Computed values

* GaB2N3 (space group Imm2), +0.8% biaxial strain in the (001) plane: GW (G₀W₀@PBEsol) calculated E_gap 4.3 eV
* SiO2 (space group P6_222), under uniaxial strain of +1% in the [1-100] direction: AM05 (remark: doubtful) mh* (harmonic average over directions) 2.474 m_0